Simulation summary

* Ga4As3Bi (P-43m): DFT (PBEsol) shear modulus (VRH average) 34.90 GPa, Hill Young's modulus EH 87.73 GPa, elastic modulus C11 93.23 GPa, elastic modulus C12 43.63 GPa, elastic modulus C44 43.87 GPa, Poisson's ratio (Voigt–Reuss–Hill average) 0.257
* orthorhombic PbSeS (No. 31): DFT (r2SCAN) max. Γ phonon freq. (computed cell) 381.3 cm⁻¹